At the DFT-r2SCAN level, a neutral cobalt-site vacancy in Nb₂Co₃Cu (space group R3̄m) (24-atom cell) (remark: doubtful: the cells may be in different spin or electronic states, so their differences needn't come from the stated change) shows a density of states within about 0.4 eV of the Fermi energy of 0.987 states/eV per atom and a total magnetic moment per cell of 20.52 μ_B.